First-principles data

| Crystal | Symmetry | System | Functional | Calculated minimum direct band gap [eV] |
|---|---|---|---|---|
| InGa₂P₃ | I-4m2, no. 119 | +2.4% biaxial strain in the (001) plane | DD-RSH-CAM | 1.712 |
| silicon monotelluride (SiTe) | Cmc2₁, no. 36 | -3% biaxial strain in the (010) plane, other dimensions held | rev-vdW-DF2 | 0.325 |
| half-Heusler TiPtGe | - | - | DFT-HSE06 | 2.562 |
| LuInGa2N4 | I-4 | - | DD-r2SCANH | 3.087 |
| WSTe | R3m, no. 160 | -1% biaxial strain in the (0001) plane | DD-RSH-CAM | 1.965 |
| CaSbO₂Cl | P2₁/m, no. 11 | - | TASK | 5.224 |
| boron monosulfide (BS) | P-3m1, no. 164 | - | rev-vdW-DF2 | 3.150 |
| Ga₂AlAs₃ | P3m1, no. 156 | at 2 GPa | DFT-HSE06 | 1.864 |